First-principles data

When Ga2NdNi in Cmmm, no. 65 is calculated with DFT (PBE) (remark: 4f moments left out), the magnetization M is 0.0 Bohr magnetons per atom.

When Fe2Li2NiO5 in C2/m, no. 12 is calculated with r²SCAN+U, the magnetization M is 1.0 Bohr magnetons per atom.

We ran DFT (r2SCAN) on RuSn4Sr in I4/mcm, no. 140 and found that its magnetization M is 0.0 Bohr magnetons per atom.

We ran r²SCAN+rVV10 on cubic AuBiCa and found that its magnetization M is 0.0 Bohr magnetons per atom.

We ran DFT (r2SCAN) on AsFeSb in Pmn21, no. 31 and found that its magnetization M is 0.2 Bohr magnetons per atom.

We ran r²SCAN+rVV10 on AlAs2CsS5 in C2, no. 5 and found that its magnetization M is 0.0 Bohr magnetons per atom.

We ran DFT (r2SCAN) on CGe3Lu5 in P63/mcm, no. 193 and found that its magnetization M is 0.0 Bohr magnetons per atom.

When MgAl2Ge2N4 in P-3m1 is calculated with r²SCAN+rVV10, the magnetization M is 0.0 Bohr magnetons per atom.

When V2O2F in I4/mmm is calculated with r²SCAN+rVV10, the magnetization M is 0.0 Bohr magnetons per atom.

When CoF in Fm-3m, no. 225 is calculated with r²SCAN+U, the magnetization M is 0.0 Bohr magnetons per atom.

When Ra2N2(CN2) in C2/m is calculated with DFT (r2SCAN) (remark: the magnetic order is undecided), the magnetization M is 0.1 Bohr magnetons per atom.

When LaZn5 in P6/mmm, no. 191 is calculated with DFT (PBE), the magnetization M is 0.0 Bohr magnetons per atom.

We ran DFT (r2SCAN) on Ge3O11Pb5 in P-6, no. 174 and found that its magnetization M is 0.0 Bohr magnetons per atom.

When Ca3Ag2Si4 in Pbam is calculated with DFT (r2SCAN), the magnetization M is 0.0 Bohr magnetons per atom.

We ran DFT (PBE) on B10Ho3Ta2 in P6/mmm, no. 191 (remark: 4f moments left out) and found that its magnetization M is 0.0 Bohr magnetons per atom.

We ran DFT (PBE) on CaFe2O4 in I41/amd, no. 141 and found that its magnetization M is 0.0 Bohr magnetons per atom.

When As2KNbO8 in C2/m, no. 12 is calculated with r²SCAN+rVV10, the magnetization M is 0.0 Bohr magnetons per atom.

When AgTe2Y in P-421m, no. 113 is calculated with DFT (r2SCAN), the magnetization M is 0.0 Bohr magnetons per atom.

We ran DFT (r2SCAN) on Br5Fr2In in P4/mmm, no. 123 and found that its magnetization M is 0.0 Bohr magnetons per atom.

When Li7N2F in Cmcm is calculated with DFT (r2SCAN), the magnetization M is 0.0 Bohr magnetons per atom.

When K2Li2Se4Ti in I-42m, no. 121 is calculated with HSEsol, the magnetization M is 0.0 Bohr magnetons per atom.

We ran DFT (r2SCAN) on BiO6RuTi in P312, no. 149 and found that its magnetization M is 0.0 Bohr magnetons per atom.

We ran DFT (r2SCAN) on AsLaPt3 in P4/nmm, no. 129 and found that its magnetization M is 0.0 Bohr magnetons per atom.

When AsHTiZr in P4/nmm, no. 129 is calculated with DFT (r2SCAN), the magnetization M is 0.0 Bohr magnetons per atom.

When RbCdCl3 in P4/mmm is calculated with r²SCAN+rVV10, the magnetization M is 0.0 Bohr magnetons per atom.

We ran r²SCAN+D4 on Cl2Hg9O8 in P-1, no. 2 and found that its magnetization M is 0.0 Bohr magnetons per atom.

We ran r²SCAN+U+rVV10 on Cl4NiPd in P21/m, no. 11 and found that its magnetization M is 0.3 Bohr magnetons per atom.

When KN2Ta in P63/mmc, no. 194 is calculated with DFT (r2SCAN), the magnetization M is 0.0 Bohr magnetons per atom.

We ran r²SCAN+rVV10 on CuGa in Cmcm and found that its magnetization M is 0.0 Bohr magnetons per atom.

When BiGa2Sb in I-42d, no. 122 is calculated with DFT (PBE), the magnetization M is 0.0 Bohr magnetons per atom.

When Ti3Ta3P2 in Fmm2 is calculated with DFT (PBE), the magnetization M is 0.0 Bohr magnetons per atom.

We ran DFT (r2SCAN) on Fe2OCl4 in P21/m and found that its magnetization M is 0.0 Bohr magnetons per atom.